First-principles data

When Zr₅Mg (P6̄2m) is calculated with r2SCAN meta-GGA, the Zr–Zr nearest-neighbor distance is 3.14 Å and the shortest Mg–Zr bond length is 3.16 Å.
We ran r2SCAN meta-GGA on BiLa₃O₄Cl₄ (Amm2) and found that its energy above the hull (EAH) is 6 meV atom⁻¹, its crystal binding energy relative to isolated atoms is 5.55 eV atom⁻¹, its mass density is 5.90 g/cm^3 and its spin-orbit-corrected formation energy per atom is -2.955 eV atom⁻¹.